Computed values

| Crystal | Case | Theory | Remark | ⁶⁷Zn NQCC (C_Q) [MHz] |
|---|---|---|---|---|
| amorphous InGaZnO4 generated with a cooling rate of 270 K/ps | Zn atom (bonded to 4 O; 3.94 Å from the defect) at interstitial H (charge -1; as H on metal; nearest metals Zn at 1.6 Å, In at 1.8 Å, Ga at 2.5 Å, Zn at 3.0 Å and In at 3.2 Å) | HSE06 on r²SCAN geometries | such values missed their lab check; a learned potential made the glass; usually not the lowest form at this charge | 24.1 |